formula; space group; system; functional; remark; result
ordered Al0.25Ga0.75Te0.25Se0.25S0.5; P1; P1 configuration, 50% heteroatomic pairs; BEEF-vdW; doubtful; hole conductivity effective mass (directional harmonic mean) 0.301 m_e
Cs2UI6; Fm-3m; -; r2SCAN meta-GGA; doubtful; "density of states N(E) averaged over approximately EF ± 0.2 eV 0.754 states/eV per atom; spin polarisation in the vicinity of the Fermi level 100 %"
TiVPt14; Imm2; -; SevenNet-0 (machine-learned potential); -; formation energy per atom -0.3 eV atom⁻¹
Ag8Sn3; C2/m; -; r2SCAN meta-GGA; -; formation energy per atom 0.1 eV atom⁻¹
ScCuSO; R3m; -; HSE06 hybrid DFT; -; calculated lowest direct band-gap energy E_dir 2.712 eV
rock-salt MgS; Fm-3m; -; r2SCAN meta-GGA; -; electron effective mass m* 0.35 m_e
AgScInAl; Pmmm; +1.5% uniaxial strain along [010], other dimensions held; r2SCAN meta-GGA; -; "density of states N(E) averaged over approximately EF ± 0.2 eV 0.501 states/eV per atom; average Fermi velocity 6.460 10⁵ m/s; E_strained − E_unstrained 1.798 meV/atom; uniaxial tensile stress (negative in compression) 2.048 GPa"
CrZrNbN3; I4mm; -; PBEsol+DMFT; -; "maximum dynamically screened moment of a d shell in the paramagnetic state 2.300 μ_B; instantaneous d-shell moment (maximum over sites) 2.778 μ_B"